{"formula": "gas-phase DEA reaction MoO2(OH) + e⁻ → MoO(OH)⁻ + O", "xc": "CCSD(T)//ωB97X-D3(BJ)", "remark": "not checked against measurements; some of this molecule's thresholds have a large triples correction", "thermochemical threshold energy at 0 K [eV]": 5.32}
{"formula": "gas-phase dissociative electron attachment e⁻ + CNMe → CN + CH3⁻", "case": "parent molecule: methyl isocyanide", "xc": "B2GP-PLYP-D3(BJ)//ωB97X-D3(BJ)", "remark": "not checked against measurements", "thermochemical threshold energy at 0 K [eV]": 4.36}
{"formula": "the gas-phase dissociative electron attachment e⁻ + GaMe2(OAc) → GaMe(OAc) + CH3⁻", "xc": "B2GP-PLYP-D3(BJ)//ωB97X-D3(BJ)", "remark": "not checked against measurements", "thermochemical threshold energy at 0 K [eV]": 3.34}
{"formula": "SbHF⁺ + H + 2e⁻ channel in electron ionization of gaseous SbH2F", "xc": "CCSD(T)//ωB97X-D3(BJ)", "remark": "not checked against measurements", "thermochemical threshold energy at 0 K [eV]": 11.36}
{"formula": "O⁻ + SnBr⁺ ion-pair channel of gas-phase SnOBr under electron impact", "xc": "PBE0-D3(BJ)//ωB97X-D3(BJ)", "remark": "not checked against measurements", "thermochemical threshold energy at 0 K [eV]": 9.08}
{"formula": "the gas-phase dissociative ionization e⁻ + CF3CH=CF2 → CF3CHCF + F⁺ + 2 e⁻", "case": "parent molecule: 1,1,3,3,3-pentafluoropropene", "xc": "PBE0-D3(BJ)//ωB97X-D3(BJ)", "thermochemical threshold energy at 0 K [eV]": 22.83}
{"formula": "TiCl2(OSiH3)⁺ + Cl + 2e⁻ channel in electron ionization of gaseous TiCl3(OSiH3)", "xc": "r2SCAN-D4//ωB97X-D3(BJ)", "remark": "not checked against measurements", "thermochemical threshold energy at 0 K [eV]": 12.29}
{"formula": "gas-phase dissociative ionization e⁻ + AlMe3(py) → AlMe2(py) + CH3⁺ + 2 e⁻", "case": "py: pyridine", "xc": "r2SCAN-D4//ωB97X-D3(BJ)", "remark": "not checked against measurements", "thermochemical threshold energy at 0 K [eV]": 12.97}